With r2SCAN, we obtain for a Zn atom (bonded to 4 O; 3.97 Å from the defect) at an O vacancy holding one H (charge +1; as H on metal; the missing O was bonded to 2 Ga and 1 Zn; nearest metals Zn at 1.9 Å, Ga at 2.0 Å, Ga at 2.4 Å, Zn at 3.2 Å and Ga at 3.3 Å) in amorphous Ga-Zn-O with Ga:Zn = 1:2 (remark: not checked against measurements; a learned potential made the glass; without the cell's charged background, about 0.2 eV higher per unit of positive charge; with the core hole its sign may differ) an initial-state contribution to the Zn 1s binding energy shift from the average over Zn atoms in the defect-free film of -0.02 eV and a Zn 1s BE shift (initial state only, same atom, defective minus pristine) of -0.04 eV.

With r2SCAN, we obtain for a Zn atom (bonded to 4 O and 1 H; to 5 O without the defect; 1.82 Å from the defect) at an O vacancy holding two H (charge 0; as two H on metals; the missing O was bonded to 2 Ga and 1 Zn; nearest metals Ga at 1.7 Å, Ga at 1.9 Å, Zn at 2.0 Å, Zn at 3.0 Å and Ga at 3.1 Å) in amorphous Ga-Zn-O with Ga:Zn = 2:1 (remark: not checked against measurements; a learned potential made the glass; with the core hole its sign may differ) an initial-state contribution to the Zn 1s binding energy shift from the average over Zn atoms in the defect-free film of 0.67 eV and a Zn 1s BE shift (initial state only, same atom, defective minus pristine) of 0.48 eV.

Calculations on a Zn atom (bonded to 3 O; to 4 O without the defect; 1.70 Å from the defect) at an O vacancy with one H 3.5 Å away (charge -1; as H on metal; the missing O was bonded to 3 In and 1 Zn; the metals nearest to the vacant site are Zn at 1.5 Å, Zn at 1.7 Å, Zn at 1.8 Å, Zn at 2.4 Å and Zn at 3.2 Å) in amorphous InGaZnO4 with r2SCAN (remark: not checked against measurements; a learned potential made the glass; metals trap two of the electrons, and in HSE06 such forms are almost never as stable as charge +1; includes a lasting rearrangement of the glass; without the cell's charged background, about 0.2 eV higher per unit of positive charge; with the core hole its sign may differ) yield an initial-state contribution to the Zn 1s binding energy shift from the average over Zn atoms in the defect-free film of 0.63 eV and a Zn 1s BE shift (initial state only, same atom, defective minus pristine) of 0.70 eV.

Calculations on a Zn atom (bonded to 5 O; 3.73 Å from the defect) at an O vacancy holding two H (charge 0; as two H on metals; the missing O was bonded to 2 Ga and 1 Zn; nearest metals Ga at 1.8 Å, Zn at 2.0 Å, Zn at 3.0 Å, Zn at 3.1 Å and Ga at 3.2 Å) in amorphous Ga-Zn oxide (Ga:Zn = 1:1) with r2SCAN (remark: not checked against measurements; a learned potential made the glass; includes a lasting rearrangement of the glass; with the core hole its sign may differ) yield an initial-state contribution to the Zn 1s binding energy shift from the average over Zn atoms in the defect-free film of -0.22 eV and a Zn 1s BE shift (initial state only, same atom, defective minus pristine) of 0.01 eV.

Calculations on a Zn atom (bonded to 5 O; to 4 O without the defect; 3.92 Å from the defect) at an O vacancy (charge 0; the missing O was bonded to 4 Zn; nearest metals Zn at 1.6 Å, Zn at 1.8 Å, Zn at 1.8 Å, Zn at 2.2 Å and Zn at 2.7 Å) in amorphous In-Zn-O with In:Zn = 1:5 with r2SCAN (remark: not checked against measurements; a learned potential made the glass; it may ionize in a larger cell; with the core hole its sign may differ) yield an initial-state contribution to the Zn 1s binding energy shift from the average over Zn atoms in the defect-free film of 0.36 eV and a Zn 1s BE shift (initial state only, same atom, defective minus pristine) of -0.10 eV.

Calculations on a Zn atom (bonded to 4 O; 2.35 Å from the defect) at an O vacancy holding two H (charge +2; as one H on metal and a hydroxyl; the missing O was bonded to 1 In and 3 Zn; nearest metals Zn at 1.9 Å, Zn at 2.0 Å, In at 2.2 Å, Zn at 2.2 Å and Zn at 2.8 Å) in amorphous In-Zn-O with In:Zn = 1:2 with r2SCAN (remark: not checked against measurements; a learned potential made the glass; without the cell's charged background, about 0.2 eV higher per unit of positive charge; with the core hole its sign may differ) yield an initial-state contribution to the Zn 1s binding energy shift from the average over Zn atoms in the defect-free film of 0.03 eV and a Zn 1s BE shift (initial state only, same atom, defective minus pristine) of 0.18 eV.

Calculations on a Zn atom (bonded to 4 O; 2.42 Å from the defect) at interstitial H (charge -1; as a hydroxyl; nearest metals Zn at 2.4 Å, Zn at 2.4 Å, Zn at 2.5 Å, Ga at 2.6 Å and Zn at 2.8 Å) in amorphous Ga-Zn oxide (Ga:Zn = 1:5) with r2SCAN (remark: not checked against measurements; a learned potential made the glass; metals trap two of the electrons, and in HSE06 such forms are almost never as stable as charge +1; without the cell's charged background, about 0.2 eV higher per unit of positive charge; with the core hole its sign may differ) yield an initial-state contribution to the Zn 1s binding energy shift from the average over Zn atoms in the defect-free film of 0.12 eV and a Zn 1s BE shift (initial state only, same atom, defective minus pristine) of -0.32 eV.

Calculations on a Zn atom (bonded to 4 O; 2.24 Å from the defect) at an O vacancy holding one H (charge +1; as H on metal; the missing O was bonded to 1 In, 2 Ga and 1 Zn; nearest metals Ga at 1.8 Å, Zn at 2.2 Å, In at 2.4 Å, Ga at 3.1 Å and Zn at 3.5 Å) in amorphous phase of In-Ga-Zn-O with 2:3:1 cation stoichiometry with r2SCAN (remark: not checked against measurements; a learned potential made the glass; includes a lasting rearrangement of the glass; without the cell's charged background, about 0.2 eV higher per unit of positive charge; with the core hole its sign may differ) yield an initial-state contribution to the Zn 1s binding energy shift from the average over Zn atoms in the defect-free film of 0.20 eV and a Zn 1s BE shift (initial state only, same atom, defective minus pristine) of 0.03 eV.

With r2SCAN, we obtain for a Zn atom (with a share of the trapped electrons; neighbours O at 1.95, 1.98 and 2.05 Å; nearest metal In at 2.64 Å; 1.61 Å from the defect) at an O vacancy (charge 0; the missing O was bonded to 3 In and 1 Zn; nearest metals Zn at 1.6 Å, In at 2.0 Å, In at 2.0 Å, In at 2.9 Å and In at 3.1 Å) in amorphous In-Zn-O with In:Zn = 1:1 (remark: not checked against measurements; a learned potential made the glass; with the core hole its sign may differ) an initial-state contribution to the Zn 1s binding energy shift from the average over Zn atoms in the defect-free film of 1.19 eV and a Zn 1s BE shift (initial state only, same atom, defective minus pristine) of 0.99 eV.

Calculations on a Zn atom (bonded to 4 O and 1 H; to 4 O without the defect; 2.05 Å from the defect) at an O vacancy holding one H (charge -1; as H on metal; the missing O was bonded to 1 In and 3 Zn; nearest metals Zn at 1.7 Å, Zn at 1.9 Å, In at 2.0 Å, Zn at 2.1 Å and Zn at 3.3 Å) in amorphous In-Ga-Zn oxide (In:Ga:Zn = 3:1:2) with r2SCAN (remark: not checked against measurements; a learned potential made the glass; it may ionize in a larger cell; metals trap two of the electrons, and in HSE06 such forms are almost never as stable as charge +1; without the cell's charged background, about 0.2 eV higher per unit of positive charge; with the core hole its sign may differ) yield an initial-state contribution to the Zn 1s binding energy shift from the average over Zn atoms in the defect-free film of 0.21 eV and a Zn 1s BE shift (initial state only, same atom, defective minus pristine) of 0.10 eV.

With r2SCAN, we obtain for a Zn atom (bonded to 4 O; to 5 O without the defect; 2.59 Å from the defect) at an O vacancy holding one H (charge -1; as H on metal; the missing O was bonded to 1 Ga and 3 Zn; nearest metals Ga at 1.8 Å, Zn at 2.0 Å, Zn at 2.0 Å, Zn at 2.6 Å and In at 3.3 Å) in amorphous phase of In-Ga-Zn-O with 1:3:6 cation stoichiometry (remark: not checked against measurements; a learned potential made the glass; it may ionize in a larger cell; metals trap two of the electrons, and in HSE06 such forms are almost never as stable as charge +1; without the cell's charged background, about 0.2 eV higher per unit of positive charge; with the core hole its sign may differ) an initial-state contribution to the Zn 1s binding energy shift from the average over Zn atoms in the defect-free film of 0.02 eV and a Zn 1s BE shift (initial state only, same atom, defective minus pristine) of 0.13 eV.

With r2SCAN, we obtain for a Zn atom (bonded to 5 O; to 4 O without the defect; 3.48 Å from the defect) at interstitial H (charge -1; as a hydroxyl; nearest metals Zn at 2.3 Å, Zn at 2.7 Å, Zn at 2.7 Å, Ga at 2.8 Å and In at 2.8 Å) in amorphous phase of In-Ga-Zn-O with 1:1:4 cation stoichiometry (remark: not checked against measurements; a learned potential made the glass; metals trap two of the electrons, and in HSE06 such forms are almost never as stable as charge +1; includes a lasting rearrangement of the glass; without the cell's charged background, about 0.2 eV higher per unit of positive charge; with the core hole its sign may differ) an initial-state contribution to the Zn 1s binding energy shift from the average over Zn atoms in the defect-free film of -0.12 eV and a Zn 1s BE shift (initial state only, same atom, defective minus pristine) of -0.06 eV.

Calculations on a Zn atom (bonded to 3 O; to 4 O without the defect; 1.78 Å from the defect) at an O vacancy holding one H (charge -1; as H on metal; the missing O was bonded to 2 In and 2 Zn; nearest metals Zn at 1.8 Å, In at 1.9 Å, In at 1.9 Å, Zn at 2.5 Å and Zn at 3.1 Å) in amorphous phase of In-Ga-Zn-O with 5:1:6 cation stoichiometry with r2SCAN (remark: not checked against measurements; a learned potential made the glass; the structure isn't a minimum in HSE06; metals trap two of the electrons, and in HSE06 such forms are almost never as stable as charge +1; without the cell's charged background, about 0.2 eV higher per unit of positive charge; with the core hole its sign may differ) yield an initial-state contribution to the Zn 1s binding energy shift from the average over Zn atoms in the defect-free film of 0.90 eV and a Zn 1s BE shift (initial state only, same atom, defective minus pristine) of 0.90 eV.